Simulation summary

crystal; symmetry; method; remark; energy relative to hcp [meV per atom]
Kr; Im-3m, cubic; LDA; doubtful: it includes the strain energy of another functional's geometry; 0.53